Simulation summary

With PBEsol at r2SCAN's lattice, we obtain for the H(i)–Si(Al) complex in rhombohedral lanthanum aluminate (C1 geometry, q = 0) (remark: may depend on the cell's size and k-points) a H–Al bond length at the defect of 1.842 Å and a ⟨d(Si–O)⟩ over 2 O neighbors of the defect Si of 1.770 Å.